Compound	Space group	Case	Method	Remark	Result
V6PdSn	P3	-	HSE	-	formation energy -0.13 eV/atom
C10H12O8	P-1	at 1 GPa	rVV10	doubtful	hole mass (harmonic mean over directions) 4.931 m_e
NbVO5	P4/nmm	+2% uniaxial strain along [001]	GW (G0W0 from r2SCAN)	-	computed band gap 3.27 eV
Co4N3	I4/mmm	-	SevenNet-l3i5 (machine-learned potential)	-	formation energy 0.26 eV/atom
CoCu8	I4/mmm	-	r²SCAN	-	density of states within about 0.2 eV of the Fermi level 0.322 states/eV per atom; spin polarisation near the Fermi level -9.82 %; largest spin moment on one atom 1.836 μB
Ti6CoPt	I4/mmm	+2% biaxial strain in the (001) plane, other dimensions held	r2SCAN+SOC	-	computed band gap 0.00 eV
V6MnCo	Cmmm	+0.75% biaxial strain in the (010) plane	r²SCAN	-	longest distance from Co to its first shell of neighbours 2.543 Å; strain normal to the (010) plane -0.474 %
Ni2VTaO6	R3	-	r²SCAN	-	magnetic moment 0.20 μB/atom